DFT results

At the r2SCAN meta-GGA level, tetragonal Ag2GaSnS4 in I-4, #82 shows a formation enthalpy of -0.41 eV atom⁻¹. According to r2SCAN meta-GGA, monoclinic Ni3Pd2Cu in C2/m, #12 has an orbital-resolved DOS at EF for Ni 3d (eV⁻¹ per Ni atom) of 1.15, an orbital-resolved DOS at EF for Pd 4d (eV⁻¹ per Pd atom) of 0.49 and an orbital-resolved DOS at EF for Cu 3d (eV⁻¹ per Cu atom) of 0.24.